According to r²SCAN+rVV10, the band of the Hf-Cl stretch of Cl bonded to Hf (mixed with the Hf-N stretch of NH2 bonded to Hf and Si; one mode per cell) at the reacting site after the step N-H* + HfCl4 → N-HfCl3* + HCl on amorphous Si3N4 with 4.3 NH2 and 4.3 NH per nm² (1.2 nm² cell) (remark: one small patch, and a learned potential made the glass; the product may have lower forms) has a mean bond distance of the stretching bonds of 2.341 Å and a bond-parallel Cartesian force constant k∥ between the two bonded atoms of 13.2 eV/Å². At the rev-vdW-DF2 level, an adlayer of NO on Al-terminated Ni2Al3(10-11) (1.21 nm² cell) (remark: not checked against measurements; the surface itself rearranges; at best metastable in rev-vdW-DF2) shows a mean adsorption energy per adsorbate at 5.8 per nm² (negative values mean binding) of -3.85 eV. At the LAK on r²SCAN geometries level, an H atom (of a hydroxyl; nearest O at 0.974 and 1.98 Å; its O has Zn at 2.04 Å (which has 4 O), In at 2.16 Å (6 O), Zn at 2.20 Å (5 O)) at interstitial H (charge +1; as a hydroxyl; nearest metals Zn at 2.4 Å, Zn at 2.5 Å, Zn at 2.5 Å, In at 2.6 Å and Zn at 2.6 Å) in amorphous In-Zn oxide (In:Zn = 1:2) (remark: such values missed their lab check, which had only other elements; a learned potential made the glass) shows a quadrupolar coupling C_Q(²H) of 0.270 MHz and an asymmetry parameter of the nuclear quadrupole interaction of 0.04. At the r²SCAN+rVV10//rev-vdW-DF2 level, the reaction ZrCp2Cl2(g) + 2 SiCl4(g) + 10 H2(g) → ZrSi2(s) + 5 C2H4(g) + 10 HCl(g) (remark: this method missed its lab check, putting depositions too far uphill) shows a reaction energy without zero-point or thermal corrections of 9.69 eV, a reaction free energy at 200 °C with each gas at 1 bar of 7.81 eV, a reaction free energy at 300 °C with each gas at 1 bar of 7.29 eV and a reaction free energy at 400 °C with each gas at 1 bar of 6.79 eV. According to r2SCAN, a Ge vacancy with added 2 H near the interface of pseudomorphic Si0.5Ge0.5 on Si(001) (3.5 Å into the Si0.5Ge0.5 from interface 1) (remark: one site in one model; not checked against measurements) has a binding energy (positive if bound) relative to 2 separate atoms of interstitial H 8.1 Å into the Si0.5Ge0.5 (Fermi level at mid-gap of Si0.5Ge0.5) of 3.95 eV and a binding energy (positive if bound) relative to 2 separate atoms of interstitial H 8.1 Å into the Si0.5Ge0.5 (Fermi level at the CBM of Si0.5Ge0.5) of 3.33 eV. At the r²SCAN on r²SCAN+rVV10 geometries level, a surface Ga atom (bonded to 5 O; 1.7 Å below the adsorbate-free surface's top heavy atom) beside reacted GaMe3 (split into C2H6Ga (on O) and CH3 (on Ga)) on bare (010) face of beta-Ga2O3 (coverage 0.73 per nm²) (remark: the surface is metastable, as it has a lower form; other products may be lower) shows a Q_Bader of Ga (ground state) of 1.95 e and a QTAIM charge of Ga in the presence of the core hole, including the hole's charge of 2.32 e. At the r²SCAN+rVV10 level, a bilayer of GaSe-type Ga2SSe (Se-Ga-Ga-S from the bottom) on SnS2 with its upper layer shifted 5/12 of the cell's long diagonal from AbC CbbC stacking (sites lettered from the bottom, anions in capitals, strained to a common lattice, AbC AccA is at 1/3) (remark: not checked against measurements) shows an energy relative to AbC AccA stacking of 8.74 meV per unit cell, an interlayer spacing d (between the facing atomic planes) of 3.256 Å and an electrostatic potential difference (vacuum above minus vacuum below) of -158.0 mV. At the PBEsol level, diffusion of the pair of substitutional P and a vacancy on Ti sites along the (113) twin boundary in C54 TiSi2 (with a the shortest axis and c the longest) (remark: not checked against measurements; the defect's lowest form includes an antisite, and might come apart) shows a defect segregation energy, E_seg, from the TiSi2 bulk to the boundary (negative for attraction) of -4.34 eV. At the r²SCAN with HSE06 band edges level, Mn_{i} in cubic boron nitride (remark: a lower state may be missing) shows a maximum stable charge state, q_max of 2 e and a lower limit of the stable charge states of -1 e. At the optB86b-vdW on r²SCAN geometries level, Ca on Co's site in CoSi2 (Fm-3m) (remark: not checked against measurements) shows a defect formation energy of dissolved Ca, chemical potentials fixed by bulk Ca and bulk Co of 4.73 eV. At the LC-ωPBE-D3(BJ)/SMD//B3LYP-D4 level, the aqueous cleavage of the Y-O bond of YF2(H2O)-OY(OH)2(H2O) (a cluster model of Y2O3) by H3PO4 (3 further explicit waters, etchant at 1 mol/L, an alternative to the lowest path found, a path on which the metal first binds the new group) (remark: this method missed its lab check; the metal has fewer neighbors than in many solids, so may react far more easily than its film; the metal may hold too few waters; ωB97M-V's barriers on metals are below measured ones; forms with a further bridge, which can be much lower, were left out) shows a Gibbs free energy of activation ΔG‡ at 25 °C for the greatest climb from the reactants or any previously reached minimum of 39.6 kJ mol⁻¹. According to ωB97M-V/SMD//B3LYP-D4, the second transition state in the aqueous cleavage of the Si-O bond of Si(OH)-O at a corner of the cage Si4O6, whose other corners bear H (a cluster model of SiO2) by water (helped by H3PO4) (3 further explicit waters, etchant at 1 mol/L, associative path; at this point: Si-O breaks and 2 H transfers) has a Si-O WBO (bond to leaving group) of 0.36, an IAO charge on the central Si atom of 1.88 e and an IAO-derived partial atomic charge on the O being displaced of -0.91 e.